a Ni contact to CdZnTe2(110) was studied in r2SCAN meta-GGA, where its interface energy equals 1.32 J/m².
Within r2SCAN meta-GGA, a Be4B contact to AlN(10-10) is found to have an interface energy of 2.29 J/m².
Within r2SCAN meta-GGA, an IrSi contact to N-terminated diamond(111) is found to have an interface energy of 5.01 J/m².
a La contact to GaN(000-1) was studied in r2SCAN meta-GGA, where its interface energy equals -1.24 J/m².